First-principles data

formula, case, theory, remark, ⁶⁷Zn C_Q [MHz]
amorphous form of InGaZnO4, "Zn atom (bonded to 4 O; 3.95 Å from the defect) at an O vacancy holding one H (charge +1; as H on metal; the missing O was bonded to 2 Ga and 1 Zn; nearest metals Zn at 2.2 Å, Ga at 2.2 Å, Ga at 2.4 Å, Zn at 2.8 Å and Ga at 3.2 Å)", LAK on r²SCAN geometries, such values missed their lab check; a learned potential made the glass, -24.0